Computed values

K3MnCr2S6 (space group C2/m, monoclinic) was studied in r²SCAN, where its electron effective mass at 17° from [10−1] equals 0.83 m_0, its electron effective mass at 8° from [101] equals 2.5 m_0 and its b-axis electron effective mass equals 3.3 m_0.
Within r2SCAN+U, Na2SrVO(PO4)2 (space group Pnma, orthorhombic) is found to have a b-axis electron effective mass of 8.1 m_0 and an electron m* (∥ c) of 44 m_0.
Within r2SCAN+rVV10, C8H10CdCl2N4 (space group Pc, monoclinic) is found to have a me* at 15° from the (100) plane normal of 3.0 m_0, an effective mass of electrons at an angle of 15° to the crystallographic c axis of 3.2 m_0 and a b-axis electron effective mass of 14 m_0.
Within r2SCAN+rVV10, RbSn3As3 (space group Pnma, orthorhombic) is found to have a b-axis electron effective mass of 0.16 m_0, a me* along a of 0.45 m_0 and an electron m* (∥ c) of 0.84 m_0.
BaMgZn2F8 (space group P-1) was studied in r²SCAN, where its effective mass of electrons at an angle of 23° to the crystallographic b axis equals 0.53 m_0, its electron effective mass at 11° from [1−1−1] equals 0.57 m_0 and its electron effective mass at 23° from [101] equals 0.59 m_0.
Ca3SbN (space group P63/mmc, hexagonal) was studied in r²SCAN, where its me* in the ab plane equals 0.67 m_0 and its electron m* (∥ c) equals 0.31 m_0.
(NH4)2MoO4 (space group C2/m, monoclinic) was studied in r2SCAN+rVV10, where its b-axis electron effective mass equals 3.5 m_0, its electron effective mass at 7° from the a axis equals 3.6 m_0 and its me* (7° from c*) equals 7.8 m_0.
Within r2SCAN+U, VOF2 (space group Cc, monoclinic) is found to have a conduction-band effective mass along the [101] axis of 1.7 m_0 and a b-axis electron effective mass of 5.0 m_0.
Within r²SCAN, MgPdCm2O6 (space group P21/c, monoclinic) is found to have a b-axis electron effective mass of 2.0 m_0, a me* (9° from c*) of 3.5 m_0 and an electron effective mass at 9° from the a axis of 3.8 m_0.
Within r2SCAN+U+rVV10, WMo2Cl12 (space group P-31m, trigonal) is found to have a me* in the ab plane of 1.5 m_0.
C44H32 (space group P-1) was studied in r2SCAN+rVV10, where its effective mass of electrons at an angle of 20° to the crystallographic b axis equals 0.59 m_0 and its electron effective mass at 9° from the a axis equals 1.4 m_0.
CeZnPO (space group R-3m) was studied in r²SCAN, where its me* in the ab plane equals 2.5 m_0.
Within r²SCAN, Ti2RhIrAs2 (space group Pm, monoclinic) is found to have a conduction-band effective mass along the [10−1] axis of 0.69 m_0 and an electron effective mass perpendicular to that direction of 0.68 m_0.
LaAgTe2 (space group P21/c, monoclinic) was studied in r2SCAN+rVV10, where its electron effective mass at 11° from [101] equals 0.23 m_0, its b-axis electron effective mass equals 0.39 m_0 and its electron effective mass at 16° from [10−1] equals 1.2 m_0.
SbH2Cl6 (space group C2/c, monoclinic) was studied in r2SCAN+rVV10, where its effective mass of electrons at an angle of 2° to the crystallographic c axis equals 15 m_0 and its b-axis electron effective mass equals 17 m_0.
Within r2SCAN+rVV10, GaPoCl (space group Pnnm, orthorhombic) is found to have an electron m* (∥ c) of 0.13 m_0, a me* along a of 0.30 m_0 and a b-axis electron effective mass of 0.48 m_0.
Within r2SCAN+rVV10, K2NaHTe (space group P4/mmm, tetragonal) is found to have a me* in the ab plane of 0.41 m_0 and an electron m* (∥ c) of 0.50 m_0.
Within r2SCAN+U, Ba2MnO4 (space group Pnma) is found to have a b-axis electron effective mass of 0.92 m_0 and a me* along a of 18 m_0.
Within r2SCAN+rVV10, RbTl2SmBr6 (space group R3, rhombohedral) is found to have a me* in the ab plane of 2.3 m_0 and an electron m* (∥ c) of 1.6 m_0.
Within r2SCAN+rVV10, ordered Hg0.5Cd0.5InI2 (space group C2/m, monoclinic) is found to have an electron effective mass at 4° from the a axis of 0.38 m_0, a b-axis electron effective mass of 0.56 m_0 and a me* (4° from c*) of 0.99 m_0.
Within r2SCAN+rVV10, Rb(NH3)2Cl (space group Ibam) is found to have a b-axis electron effective mass of 0.42 m_0, a me* along a of 0.43 m_0 and an electron m* (∥ c) of 0.45 m_0.
Cs2RbAu3 (space group P4/mmm) was studied in r²SCAN, where its me* in the ab plane equals 0.23 m_0 and its electron m* (∥ c) equals 0.41 m_0.
Co2V3W(PO4)6 (space group P1) was studied in r2SCAN+U, where its effective mass of electrons at an angle of 7° to the crystallographic b axis equals 29 m_0.
In2H2Te2SO11 (space group C2/c, monoclinic) was studied in r2SCAN+rVV10, where its me* (13° from c*) equals 0.68 m_0, its b-axis electron effective mass equals 1.3 m_0 and its electron effective mass at 13° from the a axis equals 1.3 m_0.